| Compound | Case | Functional | Remark | ETS(covered) − ETS(clean), both relative to the gas phase [eV] |
|---|---|---|---|---|
| CH₃CH₂OH* decomposition to CH₂CH₂OH* and H* on the (110) face of molybdenum carrying 2.3 acetylacetonate groups per square nanometer | 1.75 nm² cell, acac: acetylacetonate | rev-vdW-DF2 | this method missed its lab check on clean surfaces' barriers; the layer has a lower arrangement that the search missed; the clean surface's cell may differ in width | 0.18 |
| HCOOH* → HCOO* + H* on EtCp-precovered Rh(211) (1.7 EtCp/nm²) | cell cross-section 1.78 nm^2 | r²SCAN+rVV10//rev-vdW-DF2 | the same calculation in rev-vdW-DF2 missed its lab check on clean surfaces' barriers; the slab's lower magnetic state isn't used; the clean surface's cell may differ in width | -0.07 |
| elementary step (CH₃)₃CNH₂* → CH₃C(CH₂)(CH₃)NH₂* + H* on the Ru(0001) surface precovered by 3.1 Me-amd nm⁻² | 1.59 nm² cell, Me-amd: N,N'-dimethylacetamidinate | r²SCAN+rVV10//rev-vdW-DF2 | the same calculation in rev-vdW-DF2 missed its lab check on clean surfaces' barriers; it binds differently on the clean surface; the clean surface's cell may differ in width | 1.56 |
| dissociation of adsorbed Si₃H₈ into adsorbed SiH₃SiH₂SiH₂ and H on CH₂CHCH₂-precovered Co/Si-terminated CoSi(100) (3.4 CH₂CHCH₂/nm²) | cell cross-section 1.17 nm^2 | r²SCAN+rVV10//rev-vdW-DF2 | the same calculation in rev-vdW-DF2 missed its lab check on clean surfaces' barriers; the layer rearranges into a higher form than its reference, and a lower one may exist; the slab's lower magnetic state isn't used; the clean surface's value is doubtful | 1.68 |